ordered BeAl0.5Ga0.5SiN3 (space group P1, #1) was studied in RPA@r2SCAN, where its formation energy referenced to the Cc phases of BeAlSiN3 and BeGaSiN3 equals 0.822 meV per atom.